Simulation summary

zirconium tin sulfide ZrSn$_{3}$S$_{8}$, sheet | r2SCAN | electron affinity 5.84 eV
Pt$_{3}$S$_{5}$Se, sheet, isotropic in-plane strain of +2.25% | PBE (remark: doubtful) | electron affinity 4.77 eV